First-principles data

* Lu3O4Br [P4/mmm]: r²SCAN (remark: doubtful: the cell is unstable against strain in DFT) bulk modulus 66 GPa
* HgZn$_{2}$S$_{2}$Te [P3m1]: Stillinger-Weber (force field) bulk modulus 91 GPa
* Sn$_{5}$C$_{4}$O [Immm]: r²SCAN bulk modulus 147 GPa
* Li2SiTe3 [Imm2]: vdW-DF-C09 bulk modulus 29 GPa